We ran r2SCAN+rVV10 on a Zn atom (bonded to 3 Co of the surface) of the adsorbed product of the step ZnEt* → Zn* + Et* (earlier: ZnEt2 dissociates at its bond to Et) on clean Co(0001) (surface coverage 1.19 nm⁻²) (remark: the product may have lower forms) and found that its shortest bond length Zn-Co (to the surface) is 2.43 Å, its longest bond length Zn-Co (to the surface) is 2.44 Å and its height above the adsorbate-free surface's top heavy atom is 2.0 Å.